Crystal; Space group; Theory; ΔHf [eV per atom]
YZr2Sn; P4/mmm; r2SCAN; -0.33